Computed values

Crystal & System & Functional & Mg–F interatomic distance [Å] & Mg–O interatomic distance [Å] & F–Mg–O interatomic angle [degrees] \\
\hline
gaseous MgF(OH) & name: fluoro(hydroxo)magnesium & ωB97X-D3(BJ) & 1.758 & 1.755 & 180 \\